Crystal	Method	Theoretical Eg (direct) [eV]
hexagonal La2O2S	MS2	3.510